r2SCAN predicts that TaCu3Te4 (P-43m, #215) has a bulk modulus K of 34 GPa.

phonons alone in r²SCAN, at 300 K predicts that Y3As2Se (Immm, #71) has a r2SCAN electron mean free path at 300 K of 13.3 nm.